DFT results

According to PET-OMAD-S (machine-learned potential), VHf5C6 (C2/m, no. 12) has an E_f of -0.88 eV/atom. According to MACE-MPA-0 (machine-learned potential), Ta2FeIr2CoAl2 (P-4m2) (remark: doubtful: it relaxed to a cell whose proportions differ from the given one's by over 8%; without LO-TO splitting) has a highest-frequency Γ mode without LO–TO splitting of 302 1/cm. At the SevenNet-0 (machine-learned potential) level, In2MgN (P63/mmc, no. 194) shows a wavenumber of the lowest-lying optical phonon at the Brillouin zone centre (negative if imaginary) of -162.9 1/cm. At the DSH level, NaBaAgGeS4 (I-4) shows a calculated E_g of 3.35 eV. According to PET-MAD-S 1.6 (machine-learned potential), Nb2Ga (I4/mmm) has a K_0 of 146 GPa. According to GGA-PBEsol, K2BaPb2Te4 (C2/m) has an avg. NN distance at the K site (14 neighbors) of 4.024 Å. According to PET-OMat-S (machine-learned potential), Na2CsSb (R-3m, no. 166) has an E_f of -0.40 eV/atom. At the r2SCAN meta-GGA level, Zn2B2SiO7 (P-421m, no. 113) shows a mass density of 4.516 g/cm³, a mean nearest-neighbour distance of 1.585 Å, a lattice constant a of 6.922 Å, a unit-cell parameter c of 4.489 Å and an avg. NN distance at the Zn site (8 neighbors) of 2.295 Å. At the HSE06 hybrid DFT level, InAlK2Sb2 (Cm, no. 8) shows a mean atomic volume of 34.8 Å3/atom. According to r2SCAN meta-GGA, Zn3Hg2Mg2S7 (Cm, no. 8) has an avg. NN distance at the Hg site (4 neighbors) of 2.560 Å. According to GGA-PBEsol, Sn2Ag5 (P-1, no. 2) (+0.8% (010) biaxial strain) has a mean density of states in a window of roughly ±0.2 eV centred on E_F of 0.320 states/eV per atom, a strain energy of 0.676 meV per atom and a mean in-plane stress σ_∥ (positive = tensile) of 0.721 GPa. At the vdW-DF level, tetragonal CuSrO2 (-3.6% (100) biaxial strain, out-of-plane dimension fixed) shows a mean density of states in a window of roughly ±0.2 eV centred on E_F of 0.194 states/eV per atom, an average Fermi velocity of 6.332 10⁵ m/s, a strain energy of 28.99 meV per atom and a mean in-plane stress σ_∥ (positive = tensile) of -9.894 GPa. At the HSE06 hybrid DFT level, AlLiSiS4 (I-4, no. 82) shows a calculated minimum direct energy gap of 4.728 eV. At the HSE06 hybrid DFT level, Pb3C (Cmme, no. 67) shows a mean density of states in a window of roughly ±0.2 eV centred on E_F of 0.331 states/eV per atom. At the MACE-MPA-0 (machine-learned potential) level, AlZnMg2 (P1, no. 1) shows an E_f of -0.05 eV/atom. According to PET-OMat-S (machine-learned potential), HfAg2S2Se (C2/m, no. 12) ([010] axis strained uniaxially by -2%) has a mean atomic volume of 23.5 Å3/atom. According to GGA-PBEsol, Sc2Sb4O8BrCl (I4/mmm, no. 139) has an E_f of -2.07 eV/atom. According to HSE06 hybrid DFT, Mn8Ge (I4/mmm) (-1.6% biaxial strain in the (001) plane) has a calculated E_g of 0.00 eV. At the OFR2 level, NiRu2Mo (P4/mmm, no. 123) ([100] axis strained uniaxially by +1.6%) shows a mean density of states in a window of roughly ±0.2 eV centred on E_F of 0.674 states/eV per atom and an average Fermi velocity of 4.525 10⁵ m/s. According to r2SCAN meta-GGA, La6SbBi5 (C2/m, no. 12) ([100] axis strained uniaxially by -0.75%) has a lattice constant a of 8.071 Å, a unit cell dimension b of 14.11 Å, a unit-cell parameter c of 8.156 Å, a mass density of 7.583 g/cm³, a mean nearest-neighbour distance of 3.302 Å and a minimum first-shell distance around Sb of 3.289 Å. According to HSE06 hybrid DFT, AsSO (I4/mmm, no. 139) (remark: doubtful: it includes the strain energy of another functional's geometry) has an E_f of -0.25 eV/atom. According to HISS, SnTi3 (Cmcm, no. 63) (at 4 GPa) has a mean density of states in a window of roughly ±0.2 eV centred on E_F of 0.570 states/eV per atom. According to MS0, Zr2PdMn3Al2 (P3m1) (no spin) (remark: doubtful: it includes the strain energy of another functional's geometry) has an E − E_FM (FM-initialized reference) of 522.0 meV per Mn atom. According to r2SCAN meta-GGA, a nanosheet of ScSb3Se4Te2 (uniaxial ΔL/L_0 = +2% along the in-plane direction orthogonal to a shortest lattice vector) has a harmonic mean of the directional hole effective masses of 0.597 m_0, a strain energy of 1.933 meV per atom and a uniaxial stress (tension positive) of 1.095 N/m. At the r2SCAN meta-GGA level, VTi2ScO6 (R3, no. 146) (ordered, space group R3, 100% unlike pairs) shows a net magnetization of 0.40 μB per atom. According to GGA-PBEsol, Al4Ag5 (Immm, no. 71) (+2.4% (010) biaxial strain, out-of-plane dimension fixed) has a mean density of states in a window of roughly ±0.2 eV centred on E_F of 0.372 states/eV per atom, a strain energy of 11.08 meV per atom and a mean in-plane stress σ_∥ (positive = tensile) of 4.299 GPa. According to HSE06 hybrid DFT, USb2 (P4/nmm, no. 129) ([110] axis strained uniaxially by +1.5%) has a net magnetization of 0.00 μB per atom. According to r2SCAN+D3(BJ), NS (P21/c) (remark: doubtful) has a harmonic mean of the directional hole effective masses of 2.384 m_0. At the PET-OMat-S (machine-learned potential) level, Pt6Rh2CoSc3 (C2/m, no. 12) (-2.4% (001) biaxial strain) shows a strain energy of 23.00 meV per atom and a mean in-plane stress σ_∥ (positive = tensile) of -10.54 GPa. At the HSE06 hybrid DFT level, Mg3InHf4Co6 (Pm) shows a calculated E_g of 0.00 eV. At the GGA-PBEsol level, Ag4LaSr3 (R-3m, no. 166) shows an E_f of -0.22 eV/atom. At the HSE06 hybrid DFT level, ZnCaGe2O6 (R-3, no. 148) shows a K_0 of 123 GPa.